Simulation summary

M06-SX gives monoclinic Cd₃HgZn₆S₁₀ (Pm) (remark: doubtful: it includes the strain energy of another functional's geometry) an energy of mixing from Hg2Zn3S5 and Cd2Zn3S5 in the R3m structure of -0.318 meV/atom.